Simulation summary

compound & space group & case & method & remark & result \\
\hline
a single Ru adatom at an A step (with a square microfacet), with Ta in every third site of its edge, of Ru(0001) & - & - & r²SCAN+rVV10 & this method missed its lab check on barriers; the program warned about an electronic state; the slab's magnetism may be an artefact; the added element's arrangement is assumed & upper-terrace surface diffusion activation energy, hop mechanism 0.482 eV; descent saddle-point energy for the hop mechanism, relative to the upper-edge adsorption site 1.029 eV; Schwoebel barrier for hopping over the step edge (descent saddle less terrace saddle) 0.443 eV; E$_{ex}$ for descent of the step (from the upper edge) 0.431 eV; Ehrlich-Schwoebel (ES) barrier, exchange mechanism, as descent saddle minus terrace saddle -0.154 eV \\
gas-phase dissociation HfMeCl → HfMe + Cl & - & - & B2GP-PLYP-D3(BJ)//ωB97X-D3(BJ) & not checked against measurements & BDE at 0 K 5.21 eV \\
tetragonal rhodium dioxide (RhO$_{2}$) & No. 136 & - & optB88-vdW//rev-vdW-DF2 & not checked against measurements; open d shells are described poorly without a U & Δ$_{f}$G at T = 200 °C, harmonic, referenced to Rh(s) + O$_{2}$(g) at p(O$_{2}$) = 1 bar -0.689 eV/atom; Δ$_{f}$G at T = 300 °C, harmonic, referenced to Rh(s) + O$_{2}$(g) at p(O$_{2}$) = 1 bar -0.624 eV/atom; Δ$_{f}$G at T = 400 °C, harmonic, referenced to Rh(s) + O$_{2}$(g) at p(O$_{2}$) = 1 bar -0.560 eV/atom \\
an isolated pair of neutral S and Pb atoms & - & lowest electronic state found, spin-unrestricted & scalar-relativistic r²SCAN & - & S² expectation value at an internuclear distance of 1.3 Å 0.00; S² expectation value at an internuclear distance of 1.4 Å 0.00; S² expectation value at an internuclear distance of 1.5 Å 0.00; S² expectation value at an internuclear distance of 1.6 Å 0.00; S² expectation value at an internuclear distance of 1.8 Å 0.00; S² expectation value at an internuclear distance of 2 Å 0.00 \\
amorphous Al2O3 with 7.2 OH per nm² & - & reaction O-H* + SiMe2(NMe2)2 → O-SiMe2(NMe2)* + HNMe2 (SiMe2(NMe2)2 = bis(dimethylamino)dimethylsilane), 1.11 nm² cell & rev-vdW-DF2//r²SCAN+rVV10 & not checked against measurements; one patch of a glass that a learned potential made; the slab has a lower form & energy of the separated products relative to the separated reactants -0.90 eV \\
amorphous HfO2 with 6.7 OH per nm² & - & bis(ethylcyclopentadienyl)ruthenium adsorbed on a full inhibitor layer of aniline (bound by aniline + OH* → C6H6N* + H2O; 4.2 per nm²), less one molecule per cell,, 1.19 nm² cell & r²SCAN+rVV10 & not checked against measurements; one patch of a glass that a learned potential made & energy change on adsorption of the intact molecule (negative if bound) -0.79 eV \\
methylated amorphous SiO2 (a model of SiOCH), with 2.8 Si-CH3 and 1.4 OH per nm² & - & reaction O-H* + HfCp(NMe2)3 → O-Hf(C5H5)(NMe2)2* + HNMe2 (HfCp(NMe2)3 = (cyclopentadienyl)tris(dimethylamido)hafnium), 1.45 nm² cell, gas at 10 Pa & transition-state theory on HSE06-D3(BJ)//r²SCAN+rVV10 & r2SCAN+rVV10 missed its lab check on sticking probabilities; one patch of a glass that a learned potential made; the slab may have a lower form & log10 of the site-normalized net reaction rate in s⁻¹ at 150 °C, with competing channels neglected 4.1; log10 of the site-normalized net reaction rate in s⁻¹ at 250 °C, with competing channels neglected 4.1; log10 of the site-normalized net reaction rate in s⁻¹ at 350 °C, with competing channels neglected 3.8; log10 of the site-normalized net reaction rate in s⁻¹ at 450 °C, with competing channels neglected 3.1 \\
InGaZnO$_{4}$ with an amorphous structure & - & Zn atom (bonded to 5 O; 2.54 Å from the defect) at interstitial H (charge +1; as a hydroxyl; nearest metals Ga at 2.5 Å, Zn at 2.5 Å, Zn at 2.7 Å, Ga at 2.7 Å and Ga at 2.8 Å) & DFT (r2SCAN) & such values missed their lab check; a learned potential made the glass; includes a lasting rearrangement of the glass & ⁶⁷Zn quadrupolar coupling constant C_Q -11.8 MHz; asymmetry parameter of the nuclear quadrupole interaction 0.68 \\
CH2 adsorbed on Mo(110) precovered with 7.1 CH3 per nm² & - & 1.12 nm² cell & rev-vdW-DF2 & the layer rearranges into a higher form than its reference, and a lower one may exist & shortest adsorbate-to-substrate C–Mo bond distance 2.19 Å; shortest adsorbate-to-substrate H–Mo bond distance 1.94 Å; d$_{max}$(C-H) within the adsorbate 1.17 Å \\
wurtzite GaN with Sr on 12.5% of the cation sites and Sn on 12.5% of the cation sites & - & stress-free, one quasi-random Ga36Sr6Sn6N48 cell, single domain & hybrid DFT (HSE06) & the same calculation in r2SCAN+rVV10 missed its lab check & piezo coefficient d33 4.2 pm/V; piezo coefficient d31 -2.0 pm/V; piezo coefficient d15 -4.1 pm/V; effective piezoelectric coefficient d33,f of a clamped film along c 2.77 pm/V \\
gas-phase dissociation nacnac → CH3NC(CH3)CHC(CH3)NCH2 + H & - & parent molecule: the neutral radical of the N,N'-dimethyl-2,4-pentanediiminato ligand & B2GP-PLYP-D3(BJ)//ωB97X-D3(BJ) & not checked against measurements; spin-contaminated & BDE at 0 K 1.87 eV \\
fragmentation of surface-bound Ni(CO)$_{3}$ into Ni(CO)$_{2}$ and CO adsorbates on NiSi(010) (Ni and Si in the terminating layer, unit cell edges b < a < c) & - & - & harmonic transition-state theory on RPBE//rev-vdW-DF2 & - & log10 of the forward rate coefficient in s⁻¹ at 200 °C 11.8; log10 of the forward rate coefficient in s⁻¹ at 300 °C 12.1; log10 of the forward rate coefficient in s⁻¹ at 400 °C 12.2; log₁₀(k_−1/s⁻¹), reverse step, per site with θ = 1 for each reacting adsorbate, T = 300 °C 8.1 \\
Ti-site-substituted SrTiO$_{3}$ in the perovskite structure (1 Hf per 4 f.u.) & - & (001) film coherently strained to SrRuO$_{3}$, space group P1, pseudocubic axes a ≤ b, single domain, 0 K, constant strain & DFT (LDA) & the same calculation in r2SCAN+rVV10 missed its lab check; functionals give different space groups; for one orientation of the dopants; the cell is polar, so this may be a frozen ferroelectric's response; omits the quantum motion that keeps real SrTiO3 non-polar & ⟨ε$_{s}$⟩ 150; static k value in the film thickness direction 48.3; a-axis static dielectric constant 200; static ε$_{r}$ along b 201; ε$_{c}$(0) 48.3 \\
Si(001)-(2×1):H surface, apart from the reacting sites & - & reaction SiH2Cl2(g) → SiH2Cl* + Cl* (dissociative adsorption; SiH2Cl goes to the Ge atom and Cl to the Si atom) at the two atoms of one dimer (bare Si and bare Ge), 2.36 nm² simulation cell & ωB97M-V//r²SCAN+rVV10 & not checked against measurements & reactant adsorption energy (negative if bound) -0.58 eV; ΔE$_{rxn}$ from the separated reactants to the product -2.22 eV \\
orthorhombic silicon carbodiimide nitride (Si$_{2}$CN$_{4}$) & No. 41 & B$_{i}$ defect, μ$_{i}$ = μ$_{i}$(pure element) for every species & hybrid DFT (HSE06) & a lower state may be missing; not checked against measurements & formation energy with the Fermi level at midgap 2.88 eV; q minimizing the formation energy E$_{f}$(q) at E$_{F}$ = E$_{g}$/2 above the VBM 1 e; formation energy at the VBM for charge state +3 -2.30 eV; formation energy at the VBM for charge state +1 -0.03 eV; formation energy at the VBM for charge state 0 2.92 eV; formation energy at the VBM for charge state -1 6.31 eV \\
a free-standing (110) film of 7 cation layers cut from tetragonal (P42/nmc) Hf0.5Zr0.5O2 & - & indexed on a 3.6 × 3.6 × 5.2 Å cell, Hf and Zr in alternate planes, bare & LDA on r²SCAN+rVV10 geometries & not checked against measurements; the film left that phase as it relaxed, and what it became depends on the search & slab energy in excess of the bulk crystal divided by the total area of both surfaces 1.647 J/m²; ΔE vs. bulk monoclinic (P21/c) 469.9 meV per cation; abs. face-to-face vacuum-level offset 0.09 eV \\